First-principles data

- rhombohedral ordered In0.5Ga0.5BiO3 (space group #146): WC mixing energy relative to In3GaO6 and Bi3GaO6 in the R3 structure -42.62 meV per atom